Simulation summary

At the HISS level, the (10-10) surface of CoPt2O6 (P-31m) (13.2 Å film) (remark: doubtful: it includes the strain energy of another functional's geometry) shows an E_surf of 2.33 J/m².
At the EAM (force field) level, the (10-10) surface of Pd2NiAu (R-3m) (6.4 Å film) shows an E_surf of 1.48 J/m².
According to PET-OMat-S (machine-learned potential), a neutral magnesium interstitial in AuMg3N (Pm-3m) (40-atom cell, from the pure elements) has an E_f of 2.78 eV.
According to OFR2, a neutral antimony interstitial in SnAuSb (P3m1) (27-atom cell, from the pure elements) (remark: doubtful: it includes the strain energy of another functional's geometry) has an E_f of 0.43 eV.
At the MACE-MPA-0 (machine-learned potential) level, the (11-20) surface of DyCuSi (P63/mmc) (6.1 Å film) shows an E_surf of 1.47 J/m².
At the TM level, a germanium-for-silicon substitution in Au2YSi2 (I4/mmm) (1 in 10) shows an electronic density of states near the Fermi level (within about 0.4 eV) of 0.250 states/eV per atom.
At the DFT (LDA) level, Au8Ge (I4/mmm) (remark: doubtful: it includes the strain energy of another functional's geometry) shows a formation energy of 0.05 eV/atom.
At the DFT-r2SCAN level, a titanium-for-lutetium substitution in pyrochlore Sn2Lu2O7 (1 in 8) shows a theoretical largest E_g near the Fermi energy of 2.549 eV and a theoretical energy of the lowest unoccupied state relative to the highest occupied state of 0.834 eV.
At the DFT-r2SCAN level, the (100) surface of CoPdP (P4/nmm) (8.9 Å film) shows an electronic density of states near the Fermi level (within about 0.2 eV) of 0.506 states/eV per atom.
At the optPBE-vdW level, a (10-10)-oriented slab of AgAu5 (about 9 Å thick ({11-20} on the underlying hexagonal axes), with Cu for the outermost Au) shows a WF of 4.68 eV.
At the DFT-r2SCAN level, a neutral Ti vacancy in TiRu3O8 (P2/m) (48-atom cell) shows an electronic density of states near the Fermi level (within about 0.4 eV) of 0.559 states/eV per atom.
At the DFT-PBEsol level, the (110) CoRuMgSi surface (F-43m) (12.3 Å film) shows a WF of 4.27 eV.
According to DFT-HSE06, Ca substituting for Y in Y2Mo2O7 (Fd-3m) (1 in 8) has an electronic density of states near the Fermi level (within about 0.4 eV) of 0.017 states/eV per atom, a M_tot per cell of 15 Bohr magnetons and a largest single-site spin moment (m_max) of 1.297 Bohr magnetons.
According to DFT-PBEsol, a neutral Au-on-Pt antisite (next to 2 Au and 10 Pt) in Pt3Au (Pmmm) (32-atom cell, Pt-rich) has an E_f of -0.11 eV.
At the DFT-HSE06 level, the (10-11) Cu3Si2 surface (R-3m) (9.3 Å film) shows an electronic density of states near the Fermi level (within about 0.2 eV) of 0.234 states/eV per atom.
At the DFT-PBEsol level, Co2Mn2SiGe (P-6m2) shows a unit cell dimension a of 3.979 Å, a lattice parameter c of 4.980 Å, a ρ of 7.987 g/cm³, an average distance from each atom to its closest neighbor of 2.347 Å and a minimum atomic pair distance r_min of 2.297 Å.
According to DFT-r2SCAN, the (010) Zn2CdS3 surface (Cc) (11.7 Å film) has a VBM depth below vacuum of 6.20 eV.
According to vdW-DF2, the (110) surface of Tl2Pd3Se4 (Fmmm) (10.8 Å film) has a CBM depth below vacuum of 5.04 eV.
At the DFT-HSE06 level, the (100) surface of CaPtH4 (Immm) (11.6 Å film) shows a theoretical smallest direct gap of 2.277 eV.
According to DFT-HSE06, the neutral tungsten vacancy (next to 4 Ti and 4 W) in WTi (Pmmn) (32-atom cell) has an electronic density of states near the Fermi level (within about 0.4 eV) of 0.823 states/eV per atom.
According to DFT-HSE06, the (100) surface of MgSn2Sb2 (Cmc21) (7.1 Å film) (remark: doubtful: this k-mesh is coarse for a metal) has a WF of 4.40 eV.
At the DFT-r2SCAN level, a germanium-for-silicon substitution in WV2Si2 (P4/mbm) (1 in 12) shows an electronic density of states near the Fermi level (within about 0.4 eV) of 0.720 states/eV per atom.
At the HISS level, the (110) AgMgCl3 surface (P21/m) (13.1 Å film) shows a theoretical bandgap of 4.78 eV.
According to DFT-r2SCAN, the (100) Nb2LaKO6 surface (I-42m) (11.3 Å film) has a WF of 2.80 eV.
At the DFT-HSE06 level, S substituting for O (next to 4 Y) in Y6TaO12 (R-3) (8.33% S) shows an electronic density of states near the Fermi level (within about 0.4 eV) of 0.138 states/eV per atom.
At the HISS level, the (11-20) IrLiCs2Br6 surface (P-3m1) (7.4 Å film) shows a theoretical bandgap of 4.09 eV.
According to DFT-r2SCAN, Cd3SSe2 (Cc) has a mean nearest-neighbour (NN) distance of cadmium for a coordination number of 4 of 2.621 Å.
At the DFT-HSE06 level, FePSe (P21/c) shows a theoretical bandgap of 1.15 eV.
According to HSE06+D3(BJ), Bi substituting for S (site 4 of 4) in Ta2WVS8 (P-6m2) (1 in 24) (remark: doubtful) has a M_tot per cell of 6.276 Bohr magnetons.
According to DFT-HSE06, the (100) Al2Ni3 surface (Fdd2) (4.2 Å film) (remark: doubtful: it includes the strain energy of another functional's geometry) has an E_surf of 2.06 J/m².
At the MACE-MPA-0 (machine-learned potential) level, Zr2Hf2MgN5 (Cm) shows a formation energy of -1.67 eV/atom.
At the DFT-HSE06 level, the (11-20) surface of La2Al2Se (R-3m) (8.7 Å film) shows a WF of 3.44 eV.